Computed values

Compound & Space group & Functional & Lowest optical phonon frequency at Γ (imaginary shown as negative) [cm^-1] \\
\hline
orthorhombic Y₂Nb₃VGe₄ & C222 & PET-OMat-S (machine-learned potential) & 105.3 \\
rhombohedral B₄P₃As & R3m & DFT (LDA) & 140.6 \\